Simulation summary

| compound | symmetry | system | method | remark | result |
|---|---|---|---|---|---|
| a-In–Ga–Zn–O with cation ratio In:Ga:Zn = 2:2:1 | - | O atom (bonded to 1 In, 1 Ga and 1 Zn at 1.80 to 2.08 Å), no defects, quench #2 | LAK on r2SCAN geometries | such values missed their lab check; a learned potential made the glass | C_Q (e²qQ/h) of ¹⁷O 4.65 MHz |
| rhombohedral Sb2Te3 | R-3m | interstitial zinc atom (Zn_i) | DD-RSH-CAM + a hydrogenic model with r2SCAN's band mass | an unsure finite-size correction; a lower state may be missing; spin-orbit coupling matters here, and is left out; this method missed its lab check | charge-state transition level (2+/1+) referenced to the VBM 0.28 eV; charge-state transition level (2+/1+) under the CBM 0.00 eV; charge-state transition level (1+/0) referenced to the VBM 0.28 eV; charge-state transition level (1+/0) under the CBM 0.00 eV |
| amorphous InGaZnO4 | - | O atom (bonded to 1 In, 1 Ga and 1 Zn; 3.25 Å from the defect) at an O vacancy (charge 0; the missing O was bonded to 1 In and 2 Zn; nearest metals Zn at 1.9 Å, In at 1.9 Å, Zn at 2.3 Å, Ga at 2.8 Å and Ga at 3.0 Å) | LAK on r2SCAN geometries | such values missed their lab check; a learned potential made the glass | C_Q (e²qQ/h) of ¹⁷O 4.90 MHz |
| gas-phase dissociative electron attachment e⁻ + InMe2(StBu) → InMe(StBu)⁻ + CH3 | - | - | PBE0-D3(BJ)//ωB97X-D3(BJ) | not checked against measurements | thermochemical threshold at 0 K 0.77 eV |
| the reaction SiHF3* → SiHF2* + F* on Ni/Si-terminated NiSi(111) | - | - | r2SCAN+rVV10//rev-vdW-DF2 | the same calculation in rev-vdW-DF2 missed its lab check | energy barrier for the surface reaction from the adsorbed initial state 0.79 eV; ETS relative to the gas-phase reactant 0.51 eV |
| freestanding (101)-oriented tetragonal HfO2 (P42/nmc) thin film with a thickness of 5 cation layers | - | planes indexed using lattice constants 3.6, 3.6, 5.2 Å, surface oxygen replaced by NH, 4 on each face of the 45 Å² cell | one-shot HSE06 on r2SCAN+rVV10 orbitals and geometries | not checked against measurements; it may have no barrier to the lower form; sensitive to the arrangement of H; only metastable | IP − IP_bare (each from the bulk valence band edge and averaged over both faces) -1.63 eV |
| monoclinic Hf0.5Zr0.5O2, space group P21/c, doped with samarium (18.8% of cation sites) and containing 4.69% compensating oxygen vacancies | - | zero pressure, one Hf13Zr13Sm6O61 SQS | hybrid DFT (HSE06) | not checked against measurements | shortest pseudocubic lattice parameter 5.230 angstrom; intermediate pseudocubic lattice parameter 5.237 angstrom; longest cell edge in the pseudocubic setting 5.367 angstrom |
| a-In–Ga–Zn–O with cation ratio In:Ga:Zn = 5:1:3 | - | O atom (neighbours Zn at 1.96 Å (which has 4 O), In at 2.04 Å (5 O), In at 2.15 Å (5 O), In at 2.41 Å (6 O)), no defects, quench #4 | r2SCAN ΔSCF | not checked against measurements; a learned potential made the glass | O 1s binding energy relative to the average for oxygen in the defect-free film 0.05 eV |
| pristine anatase TiO2(101) | - | ordered monolayer of the thiol C8H18S (R-SH → RS* + H*, R = octyl, H* on a surface anion), 1-molecule cell, 2.58 molecules/nm² | rev-vdW-DF2 | this kind of calculation missed its lab check; such changes were mostly too negative; protons moved, so the layer isn't quite the equation's product | work function shift relative to the uncoated surface, from the vacuum potential step in the absence of band bending -1.29 eV |
| AlN | - | interstitial oxygen (O_i) diffusion, path: the lowest for long-range travel within one plane, charge -2 | DFT (r2SCAN) | not checked against measurements | migration barrier 1.17 eV; activation volume for migration (positive when the barrier increases with pressure) 2.5 Å3; slope of migration energy vs. tensile biaxial strain in the (001) plane -74 meV/%; lowest (signed) strain coefficient of the migration energy among orientations, under uniaxial tension along [100] -81 meV/%; maximum strain derivative of the migration barrier over orientations, uniaxial stress along [100] (tensile strain positive) 27 meV/% |
| reaction RuH2(PF3)4(g) + 18 AlH3(N(CH3)3)(g) → RuAl6(s) + 12 AlH2F(g) + 18 N(CH3)3(g) + 10 H2(g) + 4 PH3(g) | - | - | optB88-vdW//rev-vdW-DF2 | this method missed its lab check, putting depositions too far uphill | reaction energy (electronic) 1.94 eV; reaction Gibbs energy at 200 °C with all gaseous species at partial pressures of 1 bar -16.86 eV; reaction Gibbs energy at 300 °C with all gaseous species at partial pressures of 1 bar -20.41 eV; reaction Gibbs energy at 400 °C with all gaseous species at partial pressures of 1 bar -23.97 eV |
| InGaZnO4 (R3m) doped with tungsten to 7.7×10²⁰ atoms/cm³ (6.25% of the indium sites) | - | crystal with Ga and Zn in separate layers, periodic array of neutral dopants, at the undoped r2SCAN lattice, site symmetry 3m, no spin-orbit coupling | LAK on r2SCAN geometries | the same calculation in HSE06 missed its lab check; its carriers are neither clearly free nor bound | calculated ΔEg on doping (host-like band edges) 0.015 eV |